| crystal | space group | case | theory | remark | result |
|---|---|---|---|---|---|
| rhombohedral ordered Mg0.5Cd0.5O | R3m, No. 160 | Pm_Cd defect, in the growth that favours it most | r2SCAN with HSE06 band edges | further charges may be stable | formation energy with Fermi level at valence band top (charge 0) 0.77 eV |
| P-6m2 MoP(10-11) on R-3m B(10-11) | - | - | r2SCAN+rVV10 | - | interface dipole -0.55 eV |
| orthorhombic MnNi2 | Cmcm, No. 63 | - | r2SCAN + SOC | - | orbital moments (spins along a, Mn) 0.014 μB; orbital moments (spins along c, Mn) 0.015 μB |
| Sc2AuSi2 | C2/m | - | r2SCAN | - | field gradient Vzz (Au) 14.5 ×10²¹ V/m²; field gradient's asymmetry (Au) 0.51; quadrupole coupling size (Au) 192 MHz; highest NQR line (Au) 100 MHz |
| triclinic BaAg2GeSeS3 | P1, No. 1 | - | r2SCAN+rVV10 | - | rms displacement at 298 K (Ge, a) 0.099 Å; rms displacement at 298 K (Ge, b) 0.099 Å; rms displacement at 298 K (Ge, c) 0.099 Å; rms displacement at 298 K (Se, a) 0.125 Å; rms displacement at 298 K (Se, b) 0.113 Å; rms displacement at 298 K (Se, c) 0.111 Å |
| tetragonal Mg2Pt9Au | P4/mmm, No. 123 | Au-197 Moessbauer spectrometry | r2SCAN | - | quadrupole splitting (Au) 0.15 mm/s |
| tetragonal Ca5Pt2In | I4/mcm, No. 140 | - | r2SCAN | - | field gradient Vzz (Pt) -18.2 ×10²¹ V/m²; field gradient's asymmetry (Pt) 0.11 |
| Pd2In2O7 | Fd-3m | holes | HSE06 + SOC | - | Seebeck coefficient at 900 K (doping 1e+18 per cm³) 859 μV/K; Seebeck coefficient at 900 K (doping 1e+19 per cm³) 661 μV/K; Seebeck coefficient at 900 K (doping 1e+20 per cm³) 463 μV/K; Seebeck coefficient at 900 K (doping 1e+21 per cm³) 269 μV/K |
| orthorhombic AuGa | Pnma, No. 62 | Au-197 Moessbauer spectrometry | r2SCAN | - | quadrupole splitting (Au) -1.09 mm/s; field gradient Vzz (Au) -9.45 ×10²¹ V/m²; field gradient's asymmetry (Au) 0.75 |
| Y3Mg3IrPtCu | P-6 | - | r2SCAN | - | field gradient Vzz (Ir) 20.9 ×10²¹ V/m²; field gradient's asymmetry (Ir) 0.00; quadrupole coupling size (Ir) 412 MHz; highest NQR line (Ir) 206 MHz; field gradient Vzz (Pt) 17.1 ×10²¹ V/m²; field gradient's asymmetry (Pt) 0.00 |
| rhombohedral Ni3PtGa4 | R3, No. 146 | - | r2SCAN | - | field gradient Vzz (Pt) 1.61 ×10²¹ V/m²; field gradient's asymmetry (Pt) 0.00 |
| tetragonal FeCo2Ir9 | P4/mmm, No. 123 | - | r2SCAN + SOC | - | magnetic anisotropy constant 4.66 MJ/m³; magnetic anisotropy energy 1.6 meV per magnetic atom |
| tetragonal Ag2AuIn | I-4m2, No. 119 | Au-197 Moessbauer spectrometry | r2SCAN | - | quadrupole splitting (Au) 0.19 mm/s; field gradient Vzz (Au) 1.79 ×10²¹ V/m²; field gradient's asymmetry (Au) 0.00 |
| orthorhombic Ir2In2B | Immm, No. 71 | - | r2SCAN | - | field gradient's asymmetry (B) 0.15 |
| hexagonal Cs3B6H12S4Br | P6_3mc, No. 186 | electron carriers | r2SCAN + SOC | - | highest power factor over relaxation time (300 K) 20 ×10¹⁰ W/(m K² s); highest power factor over relaxation time (600 K) 31 ×10¹⁰ W/(m K² s); highest power factor over relaxation time (900 K) 33 ×10¹⁰ W/(m K² s) |
| rhombohedral Sc3Fe7Cu2 | R-3m, No. 166 | - | r2SCAN + SOC | - | magnetic anisotropy constant -0.035 MJ/m³; magnetic anisotropy energy -0.0054 meV per magnetic atom |
| Ba2LaBiO6 | C2/m | La on Ba's site, in the growth that favours it most | r2SCAN with HSE06 band edges | - | formation energy with Fermi level in mid gap 0.31 eV |
| triclinic C3H4LiN7O | P-1, No. 2 | at 300 K | r2SCAN+rVV10 | - | frequency below which heat is carried (50%) 62 cm-1; frequency below which heat is carried (90%) 129 cm-1 |
| hexagonal NiCu | P6_3/mmc, No. 194 | neutral V_Ni defect, Ni-rich | r2SCAN | ends as Cu on Ni's site beside a vacancy of Cu | change of net moment 0.6 μB |
| triclinic C30H30O4 | P-1, No. 2 | - | r2SCAN+rVV10 shifted to the HSE06 gap | - | refractive index at 589 nm 1.37; direct absorption at 589 nm 13 per μm |
| triclinic BaAgPdF6 | P1, No. 1 | - | r2SCAN | - | rms displacement along one axis at 298 K (Ag) 0.177 Å; rms displacement along one axis at 298 K (Ba) 0.106 Å; rms displacement along one axis at 298 K (Pd) 0.097 Å; rms displacement along one axis at 298 K (F) 0.137 Å |
| orthorhombic La4IrSn8 | Pmm2, No. 25 | - | r2SCAN | - | field gradient Vzz (Ir) 2.44 ×10²¹ V/m²; field gradient's asymmetry (Ir) 0.80; quadrupole coupling size (Ir) 48.2 MHz; highest NQR line (Ir) 26.5 MHz |
| davidlloydite (Zn3(AsO4)2·4H2O) | - | hole carriers | HSE06 + SOC | The holes are so heavy that they may hop rather than move in bands, which the calculation assumes | Seebeck coefficient at 600 K (doping 1e+18 per cm³) 842 μV/K; Seebeck coefficient at 600 K (doping 1e+19 per cm³) 644 μV/K; Seebeck coefficient at 600 K (doping 1e+20 per cm³) 446 μV/K; Seebeck coefficient at 600 K (doping 1e+21 per cm³) 248 μV/K |
| ε-VO(PO4) | Cc, No. 9 | - | r2SCAN | - | rms displacement along one axis at 298 K (V) 0.075 Å; rms displacement along one axis at 298 K (P) 0.070 Å; rms displacement along one axis at 298 K (O) 0.097 Å |